{"formula": "Mg₃NTe₂", "sg": "P4/nmm, No. 129", "xc": "r2SCAN+rVV10", "formation enthalpy [eV/atom]": -0.89}
{"formula": "Cs₇Sn₇SbSe₁₂", "sg": "R3, No. 146", "xc": "rev-vdW-DF2", "volume [Å³ per atom]": 37.8}
{"formula": "TiNb2O4", "sg": "P1", "xc": "r2SCAN+U", "largest atom-resolved magnetic moment [μ_B]": 0.63, "Js [T]": 0.00, "absolute value of the spin polarization at EF [%]": 3, "energy by which FM order is favored over the best competing order [meV per magnetic atom]": -49}
{"formula": "In2SbSe5", "sg": "Cmmm", "xc": "r2SCAN+rVV10", "volume [Å³ per atom]": 24.8}
{"formula": "GaGeTe", "sg": "R-3m", "xc": "r2SCAN+D4", "volume [Å³ per atom]": 27.8}
{"formula": "NiNb3S6", "sg": "P6322", "xc": "r²SCAN", "shear elastic modulus [GPa]": 64, "Young modulus [GPa]": 155}
{"formula": "ZnGa₂TiO₆", "sg": "R3, No. 146", "xc": "r²SCAN", "calculated density [g cm⁻³]": 5.82, "ΔE vs. competing phases [meV per atom]": 72, "cohesive energy of the solid [eV/atom]": 5.22}
{"formula": "NiMo₂O₄", "sg": "Cc, No. 9", "xc": "r2SCAN+U", "largest atom-resolved magnetic moment [μ_B]": 1.69, "Js [T]": 0.00, "energy by which FM order is favored over the best competing order [meV per magnetic atom]": -205}